Simulation summary

crystal & symmetry & functional & m_e* [mₑ] \\
\hline
KRbSn₂SO₂ & C2/m, no. 12 & LDA & 0.12 \\
Al₄PAsSb₂ & Amm2, no. 38 & HSE06 & 0.22 \\
CsGaBiH & P3m1, no. 156 & HSE06 & 0.03 \\
Bi₂IBr₅ & P1, no. 1 & PBEsol+D3 & 0.65 \\